crystal  system  method  remark  result
NH₂* on Rh(100)  -  optB88-vdW//rev-vdW-DF2  the same calculation in rev-vdW-DF2 missed its lab check  E_form using NH₃ gas and H₂ gas as references -0.82 eV
SiCl2SiCl3 adsorbed on Si-terminated Mo5Si3(110)  -  r²SCAN+rVV10//rev-vdW-DF2  the same calculation in rev-vdW-DF2 missed its lab check  formation energy w.r.t. HCl(g) + SiH₄(g) + H₂(g) -5.84 eV
cyclo[CCHCHCHCH] adsorbed on Si-terminated PtSi(011) (axes b < a < c) precovered with 15.8 Si per nm²  1.58 nm² cell  RPBE//rev-vdW-DF2  the same calculation in rev-vdW-DF2 missed its lab check on clean surfaces; the surface itself rearranges; the search may have missed a lower arrangement of the layer  E_form using CH₄ gas and H₂ gas as references 6.57 eV; adsorption energy difference from the bare surface (positive if weaker) 0.02 eV
interstitial O in the near-interface region of the Al₂SiO₅/GaN(0001) system  3.1 Å into the amorphous Al2SiO5 from interface 2, the N face, (000-1), of GaN against Al2SiO5, bonded to 1 Al + 1 O at charge +1, bonded to 1 Al + 1 Si at charge -2, Fermi level at the VBM of GaN, against O2 molecules  HISS  one site in one model; includes a wider rearrangement of the stack; the defect moves or rebonds away from this site; not checked against measurements  formation energy (q = -2) 5.31 eV
interstitial O in amorphous InGaZnO4  at a site where it rests at charge 0 as a peroxide ion, with O bonded to Ga at 1.88 Å, Zn at 2.07 Å, and O bonded to Zn at 2.00 Å, Zn at 2.22 Å, Fermi level at the conduction band minimum, against ½O2  r²SCAN  a learned potential made the glass; not checked against measurements, and a related check on crystals missed; a single hole may be bound too weakly; one site in one model; includes a lasting rearrangement of the glass; a lower form of another sort isn't counted  defect formation energy, q = -1 0.05 eV
O interstitial near the m-HfO₂(001)/a-SiO₂ interface  2.2 Å into the monoclinic HfO2 from interface 1, bonded to 2 Hf + 1 O at charge +2, bonded to 2 Hf + 1 Si at charge -2, Fermi level at the VBM of monoclinic HfO2, against O2 molecules  HISS  one site in one model; the defect moves or rebonds away from this site; not converged with the cell's size; its depth differs with its charge; not checked against measurements  formation energy (q = -1) 4.51 eV; formation energy (q = -2) 6.60 eV
Al(dmap) adsorbed on Al/Ni-terminated NiAl(110) precovered with 3.2 Al(CH3) per nm²  0.94 nm² cell, dmap: 1-dimethylamino-2-propoxide  rev-vdW-DF2  this method missed its lab check on clean surfaces  E_f [Al(s)/CH₄(g)/H₂O(g)/NH₃(g)/H₂(g) references] 1.83 eV; adsorption energy difference from the bare surface (positive if weaker) -0.10 eV
Ir(cod)Cp adsorbed on Ir(111) precovered with 7.4 O per nm²  1.61 nm² cell, cod: 1,5-cyclooctadiene  rev-vdW-DF2  this method missed its lab check on clean surfaces  formation energy (against Ir(cod)Cp(g)) -1.50 eV; adsorption energy difference from the bare surface (positive if weaker) -0.29 eV
Al(N(CH3)2) adsorbed on Al/Rh-terminated RhAl(110) precovered with 11.9 Al per nm²  1.01 nm² cell  rev-vdW-DF2  this method missed its lab check on clean surfaces  energy of formation from Al(s), CH₄(g), NH₃(g) and H₂(g) 0.61 eV; adsorption energy difference from the bare surface (positive if weaker) 0.66 eV
O_i near the o-Hf₀.₅Zr₀.₅O₂(100)/a-SiO₂ interface  1.2 Å into the amorphous SiO2 from interface 1, bonded to 1 O + 1 Si at charge +2, bonded to 1 Hf + 1 Si at charge -2, Fermi level at the VBM of orthorhombic Hf0.5Zr0.5O2, against O2 molecules  HSE  one site in one model; not converged with the cell's size; not checked against measurements  formation energy (q = -2) 5.65 eV
SiH₂Cl on CO-covered, Si-terminated CoSi₂(111) (CO coverage 3.6 nm⁻²)  1.12 nm² cell  rev-vdW-DF2  this method missed its lab check on clean surfaces  formation energy w.r.t. SiH₄(g) + HCl(g) + H₂(g) -1.40 eV; adsorption energy difference from the bare surface (positive if weaker) 0.34 eV
oxygen interstitial (O_i) in the vicinity of the SiO₂–4H-SiC(11̄00) interface  0.0 Å into the 4H-SiC from interface 2, bonded to 1 C + 1 Si at charge +1, bonded to 2 Si at charge -2, Fermi level at the VBM of 4H-SiC, against O2 molecules  HSE  one site in one model; the defect moves or rebonds away from this site; not checked against measurements  formation energy (q = -2) 4.74 eV